Calculated properties

r2SCAN+rVV10 gives hexagonal Mo2 S4 Se2 W1 in P-6m2 a density of 6.27 g/cm³.